First-principles data

Cu3Au-type Ni₃In, spins ferromagnetic | DFT (LDA) | mean density of states in a window of roughly ±0.4 eV centred on EF 1.258 states/eV per atom | spin polarization ratio near the Fermi energy -22.56 % | highest spin magnetic moment among all atomic sites 0.217 μ_B
C₁₀H₈Cl₂F₂N₂Pt in P1̄ | r2SCAN+D3(BJ)-ATM+SOC | calculated direct band gap 2.448 eV
Ba₄Zn₆AlTlSn₈ in I4̄2m | PET-OMat-S (machine-learned potential) | polycrystalline shear modulus in the Voigt-Reuss-Hill approximation 17.37 GPa | Young's modulus (Voigt–Reuss–Hill average) 45.57 GPa | C11 62.93 GPa | C12 26.65 GPa | C13 30.56 GPa | C33 62.00 GPa
Hf₃W₂C₂N₃ in R3m | optB88-vdW (remark: doubtful: it includes the strain energy of another functional's geometry) | formation energy -0.97 eV per atom
KNiGaF₆ in P312 | LAK | highest spin magnetic moment among all atomic sites 1.775 μ_B
Ca₂MnI₆ in P3̄1m, at 0.5 GPa | DFT (LDA) | magnetic moment per atom 0.56 μB per atom
PdS₂Br₆ in P1̄ | SevenNet-0+D3(BJ) (machine-learned potential) | polycrystalline shear modulus in the Voigt-Reuss-Hill approximation 4.41 GPa | Young's modulus (Voigt–Reuss–Hill average) 11.72 GPa | Voigt-Reuss-Hill Poisson ratio ν_VRH 0.329
La2Pt4InCd3 in P-4m2 | AM05 (remark: doubtful) | mean density of states in a window of roughly ±0.2 eV centred on EF 0.548 states/eV per atom